First-principles data

With r2SCAN meta-GGA, we obtain for F at the Al Σ3 (112)[1-10] symmetric tilt GB (fcc) (substituted for Al where the boundary is most open, one solute atom per 0.78 nm² of grain boundary) (remark: this method missed its lab check; the solute relaxes over 1 Å off that site) a solute segregation energy, referenced to a substitutional site in bulk Al (negative values favour segregation) of -0.40 eV.